[r²SCAN] Zr6RhTe2 (P-62m, hexagonal): formation energy = -0.7 eV per atom